optB86b-vdW gives HgSnBi2 (R-3m, no. 166) a calculated electronic band gap of 0.00 eV.
HSE06 predicts that the (11-20) surface of La2Ni3Ge (P-6m2, no. 187) (6.1 Å film) has a calculated electronic band gap of 0.00 eV.
HSE06 gives a (110)-oriented film of Ti4IrCu (about 8 Å thick, with Ag for the outermost Cu) a calculated electronic band gap of 0.00 eV.
HSE06 gives the (110) surface of Zr3Fe2Ir (P4/mmm, no. 123) (4.5 Å film) a calculated electronic band gap of 0.00 eV.
HSE06 predicts that BaHSeI (Cmc21, no. 36) has a calculated electronic band gap of 4.35 eV.
r2SCAN+rVV10 predicts that the (110) surface of Pb3SSeTe (P21/m) (7.7 Å film) has a calculated electronic band gap of 1.49 eV.
MS1 predicts that the (010) surface of Ag2In (Pnma, no. 62) (6.3 Å film) has a calculated electronic band gap of 0.00 eV.
HISS predicts that a 2D sheet of WSnS2Se2 (Cm, no. 8) (2 layers) has a calculated electronic band gap of 0.00 eV.
HSE06 gives Ru3Ni (P-6m2, no. 187) a calculated electronic band gap of 0.00 eV.
HISS predicts that the (100) surface of Rb2AgAuH6 (I4/mmm, no. 139) (8.7 Å film) has a calculated electronic band gap of 3.84 eV.
HSEsol gives the (110) surface of RuPdGa2 (Fm-3m, no. 225) (8.5 Å film) a calculated electronic band gap of 0.00 eV.
r²SCAN predicts that the (110) surface of Ba2Mg3Pt2 (C2/m, no. 12) (12.0 Å film) has a calculated electronic band gap of 0.00 eV.
AM05 predicts that Ca2Ga4SnGe (Cmmm, no. 65) has a calculated electronic band gap of 0.00 eV.
LDA predicts that the (100) surface of Pb3Sn2SeTe4 (Imm2, no. 44) (8.9 Å film) has a calculated electronic band gap of 0.47 eV.
HISS predicts that CrNi3Mo4B4 (Aem2, no. 39) has a calculated electronic band gap of 0.00 eV.
PBEsol predicts that the (11-20) surface of Ti2InN (R3m, no. 160) (4.6 Å film) has a calculated electronic band gap of 0.00 eV. In experiments on bulk Ti2InN (Cr2AlC type, P63/mmc), the band gap is 0 eV (a metal, no gap).